Calculated properties

## Bi8La4Li3 in P-4m2, #115
r2SCAN+rVV10 results
bulk modulus: 48 GPa

## Fe2CaSiC in Cmcm, #63
DFT (r2SCAN) results
volume: 13.5 Å³/atom

## Ca8CrGe7O24 in P-1
r2SCANh results
remark: the magnetic order is undecided
largest atomic moment: 1.68 μB
magnetisation: 0.06 T
lead of parallel spins over the best other order: 0.0 meV per magnetic atom

## Ag4ZrSe4 in I-42m
HSEsol results
volume: 25.3 Å³/atom